Simulation summary

According to DFT (PBEsol), a (10-10)-oriented surface of AlMn3Nb2 (space group P6_3/mmc) (8.3 Å thick film) has a work function of 4.34 eV.
According to HSE06 hybrid DFT, Ga4InSb5 (space group Imm2) has a calculated smallest direct gap of 0.550 eV.
At the optPBE-vdW level, a Hg dopant on an Ag site (HgAg) (site 1 of 2) in BiAg3Se4 (space group I-42m) (1 of 12 replaced) (remark: doubtful: it includes the strain energy of another functional's geometry) shows a substitution energy of -0.22 eV.
At the PBEsol+DMFT level, In substituting for Sn in Mn4SnSb3 (space group P-6m2) (1 in 4) shows a largest lasting moment of a d shell in the paramagnet of 2.930 μB and a largest instantaneous moment of a d shell of 3.200 μB.
At the r2SCAN+D3(BJ)-ATM level, a neutral O vacancy defect (Va_{O}) (1-fold site) in V2HfSrO8 (space group P-3m1) (36-atom supercell, referenced to the pure elements) shows a formation energy of 4.83 eV.
According to DFT (PBEsol), a (100)-oriented surface of Pd3W (space group I4/mmm) (7.7 Å thick film) has a surface energy of 2.43 J/m2.
According to optB88-vdW, Cd substituting for Au (site 3 of 3) in MgPd2Au5 (space group Pbam) (1 in 20) has a density of states within about 0.4 eV of the Fermi level of 0.267 states/eV per atom.
At the HSE06 hybrid DFT level, a vanadium dopant on a Te site in Fr4TeO5 (space group I4) (1 of 4 replaced) shows a net spin moment of the cell of 1 μB.
At the r2SCAN meta-GGA level, a (010)-oriented surface of Al2CaO4 (space group P2_1/m) (5.7 Å thick film) shows a surface energy of 1.15 J/m2.
According to HISS, Ti2Ag (space group I4/mmm) has a calculated band gap of 0.00 eV.
At the r2SCAN meta-GGA level, Br substituting for Te (next to 3 Bi) in a sheet of BiSbSeTe2 (12.5% Br) (remark: doubtful) shows a work function of 4.03 eV.
At the r2SCAN meta-GGA level, Zn2Ge2Sb3P (space group C2) shows a hole mass (harmonic mean over directions) of 0.088 m_e, a shear modulus (Hill average) of 36.04 GPa, a Young's modulus (Hill average) of 89.78 GPa, an energy of mixing from ZnGeP2 and ZnGeSb2 in the I-42d structure of 27.05 meV/atom, a Poisson's ratio (Hill average) of 0.245 and a longitudinal speed of sound in a polycrystal of 4.467 km/s.
According to HSE06 hybrid DFT, CuPd2Pt3 (space group P-3m1) has a calculated band gap of 0.00 eV.
According to r2SCAN meta-GGA, a (11-20)-oriented surface of Zn2PdBa (space group R3m) (4.4 Å thick film) has a surface energy of 0.75 J/m2.
At the r2SCAN+SOC level, the (010) surface of CsVCl6 (space group C2/m) (10.3 Å film) (remark: doubtful: it includes the strain energy of another functional's geometry) shows a surface energy of 0.05 J/m2.
According to r2SCAN meta-GGA, a (001)-cut slab of Sc5Si2Te2 (about 11 Å thick, orientation given in the ordered crystal's axes, with yttrium in place of the outermost scandium) has a work function of 2.61 eV.